DFT results

[r2SCAN+rVV10 shifted to the HSE06 gap] ordered Cd₀.₅Zn₀.₅Te₀.₅Se₀.₅ (Cc): zero-frequency electronic refractive index = 2.62, high-frequency dielectric constant = 6.86, 589 nm refractive index = 2.93, Δn(λ → ∞) = 0.033, birefringence value (Δn) at λ = 589 nm = 0.041, photon energy at which the direct absorption coefficient reaches 1 μm⁻¹ = 1.88 eV
[r2SCAN+U shifted to the HSE06 gap] Na8Mn4O11 (P1): zero-frequency electronic refractive index = 2.02, high-frequency dielectric constant = 4.07, 589 nm refractive index = 2.12, Δn(λ → ∞) = 0.177, birefringence value (Δn) at λ = 589 nm = 0.217, Abbe value = 13
[r2SCAN shifted to the HSE06 gap] O₃SnZn (Pnma): zero-frequency electronic refractive index = 2.01, high-frequency dielectric constant = 4.04, 589 nm refractive index = 2.06, Δn(λ → ∞) = 0.021, birefringence value (Δn) at λ = 589 nm = 0.019, Abbe value = 26
[r2SCAN+U shifted to the HSE06 gap] AlCrO₆Y₂ (P2₁/c): zero-frequency electronic refractive index = 1.98, high-frequency dielectric constant = 3.94, 589 nm refractive index = 2.01, Δn(λ → ∞) = 0.025, birefringence value (Δn) at λ = 589 nm = 0.027, Abbe value = 48
[r2SCAN+rVV10 shifted to the HSE06 gap] AgBr₆K₂Rb₃ (C2/m): zero-frequency electronic refractive index = 1.68, high-frequency dielectric constant = 2.82, 589 nm refractive index = 1.71, Δn(λ → ∞) = 0.001, birefringence value (Δn) at λ = 589 nm = 0.001, Abbe value = 35
[r2SCAN+rVV10 shifted to the HSE06 gap] LaTeBr (Pnma): zero-frequency electronic refractive index = 2.76, high-frequency dielectric constant = 7.62, 589 nm refractive index = 3.14, Δn(λ → ∞) = 0.101, birefringence value (Δn) at λ = 589 nm = 0.228, photon energy at which the direct absorption coefficient reaches 1 μm⁻¹ = 2.23 eV
[r2SCAN+rVV10 shifted to the HSE06 gap] BCsS₂ (R3̄c): zero-frequency electronic refractive index = 1.89, high-frequency dielectric constant = 3.59, 589 nm refractive index = 1.96, Δn(λ → ∞) = 0.296, birefringence value (Δn) at λ = 589 nm = 0.347, Abbe value = 19
[r2SCAN shifted to the HSE06 gap] F₆Li₂Tc (P3̄1m): zero-frequency electronic refractive index = 1.59, high-frequency dielectric constant = 2.54, 589 nm refractive index = 1.61, Δn(λ → ∞) = 0.006, birefringence value (Δn) at λ = 589 nm = 0.008, Abbe value = 53
[r2SCAN shifted to the HSE06 gap] AsLiNpO₆ (P1̄): zero-frequency electronic refractive index = 1.77, high-frequency dielectric constant = 3.12, 589 nm refractive index = 1.79, Δn(λ → ∞) = 0.045, birefringence value (Δn) at λ = 589 nm = 0.042, Abbe value = 41
[r2SCAN+U+rVV10 shifted to the HSE06 gap] Rb2MoI5Br (Fmm2): zero-frequency electronic refractive index = 4.81, high-frequency dielectric constant = 23.1, 589 nm refractive index = 2.04, Δn(λ → ∞) = 4.412, birefringence value (Δn) at λ = 589 nm = 0.376, photon energy at which the direct absorption coefficient reaches 1 μm⁻¹ = 0.17 eV
[r2SCAN+U shifted to the HSE06 gap] F₆K₂Mn (P6₃mc): zero-frequency electronic refractive index = 1.54, high-frequency dielectric constant = 2.38, 589 nm refractive index = 1.56, Δn(λ → ∞) = 0.009, birefringence value (Δn) at λ = 589 nm = 0.010, Abbe value = 43
[r2SCAN shifted to the HSE06 gap] Be₂N₂Sr (I4/mcm): zero-frequency electronic refractive index = 2.10, high-frequency dielectric constant = 4.40, 589 nm refractive index = 2.17, Δn(λ → ∞) = 0.070, birefringence value (Δn) at λ = 589 nm = 0.080, Abbe value = 20
[r2SCAN+rVV10 shifted to the HSE06 gap] K₂PuSmTe₄ (P2/m): zero-frequency electronic refractive index = 2.44, high-frequency dielectric constant = 5.94, 589 nm refractive index = 2.74, Δn(λ → ∞) = 0.217, birefringence value (Δn) at λ = 589 nm = 0.485, photon energy at which the direct absorption coefficient reaches 1 μm⁻¹ = 1.99 eV
[r2SCAN shifted to the HSE06 gap] CuInS₃Zr (P2₁/m): zero-frequency electronic refractive index = 3.09, high-frequency dielectric constant = 9.53, 589 nm refractive index = 3.64, Δn(λ → ∞) = 0.170, birefringence value (Δn) at λ = 589 nm = 0.731, photon energy at which the direct absorption coefficient reaches 1 μm⁻¹ = 1.42 eV
[r2SCAN shifted to the HSE06 gap] CsNa2Cu3P2 (R-3m): zero-frequency electronic refractive index = 2.93, high-frequency dielectric constant = 8.57, 589 nm refractive index = 4.21, Δn(λ → ∞) = 0.441, birefringence value (Δn) at λ = 589 nm = 1.654, photon energy at which the direct absorption coefficient reaches 1 μm⁻¹ = 1.14 eV
[r2SCAN shifted to the HSE06 gap] Sr2AlO3Cl (P4/nmm): zero-frequency electronic refractive index = 1.79, high-frequency dielectric constant = 3.21, 589 nm refractive index = 1.81, Δn(λ → ∞) = 0.016, birefringence value (Δn) at λ = 589 nm = 0.018, Abbe value = 55
[r2SCAN+rVV10 shifted to the HSE06 gap] CsTlTe2 (I4/mcm): zero-frequency electronic refractive index = 2.83, high-frequency dielectric constant = 7.99, 589 nm refractive index = 4.02, Δn(λ → ∞) = 0.352, birefringence value (Δn) at λ = 589 nm = 0.288, photon energy at which the direct absorption coefficient reaches 1 μm⁻¹ = 1.87 eV
[r2SCAN+rVV10 shifted to the HSE06 gap] Ag₃FrO₂ (P3̄m1): zero-frequency electronic refractive index = 2.12, high-frequency dielectric constant = 4.50, 589 nm refractive index = 2.24, Δn(λ → ∞) = 0.209, birefringence value (Δn) at λ = 589 nm = 0.282, photon energy at which the direct absorption coefficient reaches 1 μm⁻¹ = 2.73 eV
[r2SCAN shifted to the HSE06 gap] S₃SnSr (Cmcm): zero-frequency electronic refractive index = 2.67, high-frequency dielectric constant = 7.15, 589 nm refractive index = 2.92, Δn(λ → ∞) = 0.014, birefringence value (Δn) at λ = 589 nm = 0.039, photon energy at which the direct absorption coefficient reaches 1 μm⁻¹ = 1.42 eV
[r2SCAN shifted to the HSE06 gap] AgF₈Li₂Sn (Cmmm): zero-frequency electronic refractive index = 1.57, high-frequency dielectric constant = 2.48, 589 nm refractive index = 1.64, Δn(λ → ∞) = 0.272, birefringence value (Δn) at λ = 589 nm = 0.409, photon energy at which the direct absorption coefficient reaches 1 μm⁻¹ = 3.08 eV
[r2SCAN shifted to the HSE06 gap] Sr2ScGaO5 (Cmc21): zero-frequency electronic refractive index = 1.88, high-frequency dielectric constant = 3.52, 589 nm refractive index = 1.91, Δn(λ → ∞) = 0.045, birefringence value (Δn) at λ = 589 nm = 0.048, Abbe value = 41
[r2SCAN shifted to the HSE06 gap] SrCuF5 (C2/c): zero-frequency electronic refractive index = 1.60, high-frequency dielectric constant = 2.55, 589 nm refractive index = 1.65, Δn(λ → ∞) = 0.160, birefringence value (Δn) at λ = 589 nm = 0.219, Abbe value = 14
[r2SCAN+rVV10 shifted to the HSE06 gap] K4La3PrSe8 (R-3m): zero-frequency electronic refractive index = 2.26, high-frequency dielectric constant = 5.12, 589 nm refractive index = 2.41, Δn(λ → ∞) = 0.133, birefringence value (Δn) at λ = 589 nm = 0.179, Abbe value = 10
[r2SCAN+rVV10 shifted to the HSE06 gap] BrCl₂In (P1̄): zero-frequency electronic refractive index = 1.89, high-frequency dielectric constant = 3.57, 589 nm refractive index = 1.94, Δn(λ → ∞) = 0.054, birefringence value (Δn) at λ = 589 nm = 0.062, Abbe value = 28
[r2SCAN+rVV10 shifted to the HSE06 gap] C₆H₁₀N₄O₄ (P1̄): zero-frequency electronic refractive index = 1.73, high-frequency dielectric constant = 2.99, 589 nm refractive index = 1.78, Δn(λ → ∞) = 0.461, birefringence value (Δn) at λ = 589 nm = 0.532, Abbe value = 20
[r2SCAN+U shifted to the HSE06 gap] MgNiO₉P₂Ti (Pnma): zero-frequency electronic refractive index = 1.78, high-frequency dielectric constant = 3.17, 589 nm refractive index = 1.81, Δn(λ → ∞) = 0.043, birefringence value (Δn) at λ = 589 nm = 0.049, Abbe value = 35
[r2SCAN+rVV10 shifted to the HSE06 gap] C₃₀H₁₆CuN₆O₂ (P1̄): zero-frequency electronic refractive index = 2.82, high-frequency dielectric constant = 7.93, 589 nm refractive index = 1.89, Δn(λ → ∞) = 1.622, birefringence value (Δn) at λ = 589 nm = 1.182, photon energy at which the direct absorption coefficient reaches 1 μm⁻¹ = 0.55 eV
[r2SCAN shifted to the HSE06 gap] alpha-As₂Mg₃: zero-frequency electronic refractive index = 2.68, high-frequency dielectric constant = 7.17, 589 nm refractive index = 2.97, photon energy at which the direct absorption coefficient reaches 1 μm⁻¹ = 2.45 eV, computed absorption threshold measured from the band-gap energy = 0.40 eV, photon energy at which the direct absorption coefficient reaches 10 μm⁻¹ = 3.39 eV
[r2SCAN+rVV10 shifted to the HSE06 gap] AsAuS₄ (P1̄): zero-frequency electronic refractive index = 2.51, high-frequency dielectric constant = 6.32, 589 nm refractive index = 2.81, Δn(λ → ∞) = 0.618, birefringence value (Δn) at λ = 589 nm = 0.815, photon energy at which the direct absorption coefficient reaches 1 μm⁻¹ = 2.36 eV
[r2SCAN shifted to the HSE06 gap] AmBiO₆Ra₂ (C2/m): zero-frequency electronic refractive index = 2.87, high-frequency dielectric constant = 8.25, 589 nm refractive index = 3.38, Δn(λ → ∞) = 0.178, birefringence value (Δn) at λ = 589 nm = 2.046, photon energy at which the direct absorption coefficient reaches 1 μm⁻¹ = 1.48 eV
[r2SCAN+rVV10 shifted to the HSE06 gap] C₃₀H₁₂F₆N₂O₂S₄ (P1̄): zero-frequency electronic refractive index = 2.11, high-frequency dielectric constant = 4.44, Δn(λ → ∞) = 1.017, birefringence value (Δn) at λ = 589 nm = 4.706, photon energy at which the direct absorption coefficient reaches 1 μm⁻¹ = 2.06 eV, computed absorption threshold measured from the band-gap energy = 0.32 eV
[r2SCAN+rVV10 shifted to the HSE06 gap] ISbSrZn (R3̄m): zero-frequency electronic refractive index = 2.79, high-frequency dielectric constant = 7.78, 589 nm refractive index = 3.04, Δn(λ → ∞) = 0.259, birefringence value (Δn) at λ = 589 nm = 0.207, photon energy at which the direct absorption coefficient reaches 1 μm⁻¹ = 1.40 eV